With DFT-r2SCAN, we obtain for WOCl3 [P-42_1m, no. 113] a V/N of 23.5 Å³ per atom. With r²SCAN+rVV10, we obtain for VNbO4 [Pnc2, no. 30] an E_f of -2.86 eV atom⁻¹. Calculations on Rb2UTcO6 [Fm-3m] with DFT-r2SCAN yield a net spin moment of 0.00 μB per atom. Calculations on MnNa3Se4 [I-43m, no. 217] with DFT-r2SCAN yield an E_f of -0.87 eV atom⁻¹. With DFT-r2SCAN, we obtain for EuN3F [P4/nmm, no. 129] an E_f of -1.35 eV atom⁻¹. Calculations on AlLi2NaH6 [P2_1/c, no. 14] with DFT-r2SCAN yield a net spin moment of 0.00 μB per atom. Calculations on LaP3O9 [C222_1, no. 20] with DFT-r2SCAN yield a net spin moment of 0.00 μB per atom. Experimentally, GaTiCo2 (Fm-3m) has a saturation moment per atom of 0.188 μB (L2_1). With DFT-PBE, we obtain for L21 GaTiCo2 a maximum local magnetic moment of 0.62 μB, a J_s of 0.24 T, a magnitude of the spin polarization at the Fermi level of 95 % and an energy advantage of parallel spin alignment over the best alternative arrangement of 12 meV per magnetic atom. With r²SCAN+rVV10, we obtain for V2CCl2 [P-3m1] a net spin moment of 0.00 μB per atom. Calculations on IrPSe [P2_1/c, no. 14] (ISPIN = 1) with DFT-r2SCAN yield an E_f of -0.58 eV atom⁻¹. With r²SCAN+rVV10, we obtain for PbKP [R3m, no. 160] a net spin moment of 0.00 μB per atom. Calculations on HfOS [P4/nmm] with DFT-r2SCAN yield a D_calc of 9.36 g/cc and an energy relative to competing phases of 54 meV atom⁻¹.